Computed values

α-Al2O3 (R-3c), scandium dopant on an aluminum site, uncharged defects, concentration 1×10^20 cm^-3 / PBEsol (partly with r2SCAN force constants) + T-matrix and Boltzmann transport (remark: the same calculation in r2SCAN missed its lab check) / mode-averaged phonon-defect scattering rate at ν = 2 THz: 0.21 ns⁻¹ / mode-averaged phonon-defect scattering rate at ν = 3 THz: 1.3 ns⁻¹ / mode-averaged phonon-defect scattering rate at ν = 4 THz: 6.0 ns⁻¹ / mode-averaged phonon-defect scattering rate at ν = 6 THz: 130 ns⁻¹ / mode-averaged phonon-defect scattering rate at ν = 8 THz: 91 ns⁻¹ / mode-averaged phonon-defect scattering rate at ν = 12 THz: 74 ns⁻¹
Pca2_1 ZrO2 (101) slab in vacuum (8 cation layers), polar c axis, +3% in-plane biaxial strain, unpassivated / r2SCAN+rVV10 (remark: not checked against measurements; it may have no barrier to the lower form; only metastable) / CN_eff (cation layer 1 from the polarization's positive face): 4.7 / CN_eff (cation layer 2 from the polarization's positive face): 6.3 / CN_eff (cation layer 3 from the polarization's positive face): 6.3 / CN_eff (cation layer 4 from the polarization's positive face): 6.0 / CN_eff (cation layer 5 from the polarization's positive face): 6.6 / CN_eff (cation layer 6 from the polarization's positive face): 6.6
diamond cubic Si (Fd-3m), As on Si's site next to Zn on Si's site, charge +1, spin 1, about C3v symmetry, nucleus: Si with 4 Si at 2.35 to 2.36 Å, 7.7 Å from the atom with the most spin, mean of 6 alike / HSE06 hybrid DFT (remark: the ground state is unsure; probably depends on the cell's size) / Voronoi spin population of the atom: 0.015 electrons / site-projected net spin of p character (PAW sphere): 0.007 electrons / d-orbital spin population in the atom's PAW sphere: 0.001 electrons
a-InGaZnO4 obtained at a quenching rate of 270 K ps⁻¹, Ga atom (bonded to 5 O; 3.08 Å from the defect) at interstitial H (charge -1; as H on metal; nearest metals Ga at 1.6 Å, Zn at 2.5 Å, Zn at 2.8 Å, Ga at 3.1 Å and Ga at 3.2 Å) / r2SCAN meta-GGA (remark: not checked against measurements; a learned potential made the glass; usually not the lowest form at this charge; without the cell's charged background, about 0.2 eV higher per unit of positive charge; with the core hole its sign may differ) / ΔE_B(Ga 1s, initial state) with respect to the pristine-film Ga average: 0.02 eV / initial-state Ga 1s core-level binding energy shift relative to the same atom in the defect-free structure: -0.24 eV
aqueous-phase complex formation equilibrium [Ga(H2O)6]³⁺ + C3H3N2⁻ ⇄ [Ga(C3H4N2)(OH)(H2O)4]²⁺ + H2O, ligand, in any protonation state: imidazole / r2SCAN-D4/SMD//B3LYP-D4 with 12 explicit outer waters (remark: the same calculation in ωB97M-V/SMD missed its lab check; the method's mean absolute error on like measurements is 1.9 log units) / log K for binding at 25 °C: 17.0
In-Ga-Zn oxide (amorphous, 1:2:1 metal atomic ratio), O atom (bonded to 2 In, 1 Ga and 1 Zn; 2.96 Å from the defect) at interstitial H (charge -1; as a hydroxyl; nearest metals Ga at 2.3 Å, In at 2.4 Å, Ga at 2.6 Å, Zn at 2.6 Å and In at 2.6 Å) / HSE06 on r2SCAN geometries (remark: such values missed their lab check; a learned potential made the glass; metals trap two of the electrons, and in HSE06 such forms are almost never as stable as charge +1; includes a lasting rearrangement of the glass) / C_Q(¹⁷O): 2.48 MHz
orthorhombic Pca2₁ HfO2, (011) film, biaxial in-plane strain of -2% / DFT (PBEsol) (remark: not checked against measurements) / direction-averaged clamped-strain static permittivity: 21.2 / out-of-plane static dielectric constant at fixed strain: 23.0 / ε_∞ (mean): 5.15 / long-axis (a) static dielectric constant, strain-clamped: 18.5 / b-axis static k value at fixed strain: 23.8 / polar-axis (c) static dielectric constant, strain-clamped: 21.2
O adatom on a bare TiC(100) slab, coverage of 0.82 × 10¹⁴ cm⁻² / rev-vdW-DF2 / length of the shortest adsorbate-to-surface O-Ti bond: 2.11 angstrom
gaseous HfCl2I, name: dichloroiodohafnium / PBE0-D3(BJ)//ωB97X-D3(BJ) (remark: not checked against measurements) / VIE: 7.81 eV / adiabatic IP: 7.57 eV / adiabatic electron affinity (AEA): 1.23 eV
the gas-phase ion-pair formation e⁻ + Al(PH3) → Al⁻ + PH3⁺ + e⁻ / ωB97M-V//ωB97X-D3(BJ) (remark: not checked against measurements) / thermochemical onset at 0 K: 9.76 eV
isolated neutral Mn–W diatomic system, lowest potential curve found, separated-atom asymptote set to zero / scalar-relativistic PBE0 (remark: not checked against measurements) / E_int at R = 0.3 Å: 10172.6 eV / E_int at R = 0.35 Å: 6756.2 eV / E_int at R = 0.4 Å: 4576.9 eV / E_int at R = 0.45 Å: 3181.5 eV / E_int at R = 0.5 Å: 2273.8 eV / E_int at R = 0.6 Å: 1227.1 eV
amorphous SiO2 with 4.1 OH per nm², reaction O-H* + Ru(tmm)(CO)3 → O-Ru(CO)3(tmm·H)* (Ru(tmm)(CO)3 = tricarbonyl(trimethylenemethane)ruthenium) at a full inhibitor layer of acetic acid (bound by AcOH + OH* → C2H3O2* + H2O; 3.4 per nm²), less one molecule per cell,, 1.45 nm² cell, gas at 10 Pa / transition-state theory on ωB97M-V//r2SCAN+rVV10 (remark: not checked against measurements; one patch of a glass that a learned potential made; the product can fall back, so it assumes a further step that takes 1 s; the slab has a lower form; with estimated vibrations) / log10 of net reaction events per site per second at 150 °C, disregarding competing reactions: -10.0 / log10 of net reaction events per site per second at 250 °C, disregarding competing reactions: -10.5 / log10 of net reaction events per site per second at 350 °C, disregarding competing reactions: -11.1